DFT results

Task: estimate the r2SCAN+rVV10 result for a 2D slab of platinum disulphide (space group Pbca, orthorhombic) (thickness of 4 layers).
Answer: valence band maximum below the vacuum level 5.42 eV

Q: What does HSE06 give for the (100) surface of GaB4As5 (space group Imm2) (5.2 Å film)?
A: The valence band maximum below the vacuum level is 5.77 eV.

Task: estimate the HSE06 result for a (010)-oriented Ga2AlAsSe3 surface (space group Cm, monoclinic) (7.7 Å thick film) (remark: doubtful: the cells may differ in a second way, such as a distortion that only some of them made, so their differences needn't come from the stated change).
Answer: valence band maximum below the vacuum level 6.51 eV

Q: What does vdW-DF-cx give for a sheet of In2Te5(II) (space group C2/c) (3 layers)?
A: The valence band maximum below the vacuum level is 5.05 eV.

Task: estimate the r²SCAN result for the (010) surface of MgZn3S4 (space group Cm) (9.6 Å film).
Answer: valence band maximum below the vacuum level 6.43 eV

Q: What does HSE06 give for a (010)-oriented ordered Rb0.5K0.5Au surface (space group Amm2, orthorhombic) (4.7 Å thick film)?
A: The valence band maximum below the vacuum level is 1.89 eV.

Q: What does SOGGA give for a (100)-oriented CaTaNO2 surface (space group I4/mcm, tetragonal) (5.4 Å thick film)?
A: The valence band maximum below the vacuum level is 4.91 eV.

Task: estimate the HSE06 result for a (101)-oriented scheelite-type lutetium vanadate surface (space group I41/a, tetragonal) (13.5 Å thick film).
Answer: valence band maximum below the vacuum level 7.08 eV

Q: What does r2SCAN+rVV10 give for a (100)-oriented ordered Hg0.4Zn0.6S surface (space group Imm2, orthorhombic) (5.9 Å thick film)?
A: The valence band maximum below the vacuum level is 6.11 eV.

Q: What does LDA give for a sheet of GeSSe (remark: doubtful)?
A: The valence band maximum below the vacuum level is 4.71 eV.

Q: What does LDA give for the (001) surface of HgPb2Br4 (space group C2/m) (21.7 Å film)?
A: The valence band maximum below the vacuum level is 6.71 eV.

Q: What does r²SCAN give for a (100)-oriented CaGa2SiN4 surface (space group I-42m, tetragonal) (7.4 Å thick film)?
A: The valence band maximum below the vacuum level is 5.43 eV.

Q: What does LDA give for a (001)-oriented MnSe2O5 surface (space group C2/c, monoclinic) (10.2 Å thick film)?
A: The valence band maximum below the vacuum level is 5.02 eV.

Task: estimate the r²SCAN result for a (11-20)-oriented strontium metatantalate surface (space group P-31m, trigonal) (10.6 Å thick film).
Answer: valence band maximum below the vacuum level 7.97 eV

Q: What does HISS give for a (100)-oriented ordered Cd0.2Hg0.4Zn0.4Se surface (space group I-4m2, tetragonal) (8.3 Å thick film)?
A: The valence band maximum below the vacuum level is 6.23 eV.

Task: estimate the r2SCAN+D3(BJ) result for a (100)-oriented TiNbO4 surface (space group Pmma, orthorhombic) (5.8 Å thick film).
Answer: valence band maximum below the vacuum level 4.05 eV